First-principles data

Crystal & Symmetry & Theory & Result \\
\hline
RbLuZnSe3 & Cmcm & r2SCAN+rVV10 & DOS effective mass m$_d$* of the conduction band 0.80 m0; N$_C$ (300 K) 1.8e+19 cm⁻³; energy separation between the two lowest conduction bands 0.32 eV; hole mass 0.60 m0; effective hole mass for density of states calculations 1.0 m0; effective DOS N$_v$ (T = 300 K) 2.6e+19 cm⁻³ \\
PrMnGeO5 & P-1 & r2SCAN+U & DOS effective mass m$_d$* of the conduction band 4.0 m0; N$_C$ (300 K) 2e+20 cm⁻³; energy difference from the first conduction band to the next with the same spin 1.10 eV; hole mass 3.9 m0; effective hole mass for density of states calculations 5.0 m0; effective DOS N$_v$ (T = 300 K) 2.8e+20 cm⁻³ \\
ZrS$_2$ & R$\bar{3}$m & r2SCAN+rVV10 & DOS effective mass m$_d$* of the conduction band 1.5 m0; N$_C$ (300 K) 4.4e+19 cm⁻³; energy separation between the two lowest conduction bands 2.31 eV; hole mass 0.89 m0; effective hole mass for density of states calculations 3.1 m0; effective DOS N$_v$ (T = 300 K) 1.4e+20 cm⁻³ \\
Bi$_2$ZrS$_5$ & Cmcm & r2SCAN+rVV10 & DOS effective mass m$_d$* of the conduction band 1.3 m0; N$_C$ (300 K) 3.7e+19 cm⁻³; energy separation between the two lowest conduction bands 0.00 eV; hole mass 0.68 m0; effective hole mass for density of states calculations 1.9 m0; effective DOS N$_v$ (T = 300 K) 6.6e+19 cm⁻³ \\
Cs$_2$AgBiI$_6$ double perovskite & - & r2SCAN+rVV10 & DOS effective mass m$_d$* of the conduction band 0.56 m0; N$_C$ (300 K) 1e+19 cm⁻³; energy separation between the two lowest conduction bands 2.29 eV; hole mass 0.38 m0; effective hole mass for density of states calculations 1.1 m0; effective DOS N$_v$ (T = 300 K) 2.8e+19 cm⁻³ \\
C$_6$H$_{16}$N$_6$O$_{10}$Zn & C2/c & r2SCAN+rVV10 & DOS effective mass m$_d$* of the conduction band 6.5 m0; N$_C$ (300 K) 4.2e+20 cm⁻³; energy separation between the two lowest conduction bands 0.00 eV; hole mass 38 m0; effective hole mass for density of states calculations 16 m0; effective DOS N$_v$ (T = 300 K) 1.7e+21 cm⁻³ \\
C14H14N2O4S & P-1 & r2SCAN+rVV10 & DOS effective mass m$_d$* of the conduction band 14 m0; N$_C$ (300 K) 1.4e+21 cm⁻³; energy separation between the two lowest conduction bands 0.00 eV; hole mass 5.1 m0; effective hole mass for density of states calculations 5.1 m0; effective DOS N$_v$ (T = 300 K) 2.9e+20 cm⁻³ \\
RaSrMn$_2$O$_6$ & P6$_3$/mmc & r2SCAN+U & DOS effective mass m$_d$* of the conduction band 4.2 m0; N$_C$ (300 K) 2.2e+20 cm⁻³; energy difference from the first conduction band to the next with the same spin 0.00 eV; hole mass 4.2 m0; effective hole mass for density of states calculations 3.4 m0; effective DOS N$_v$ (T = 300 K) 1.6e+20 cm⁻³ \\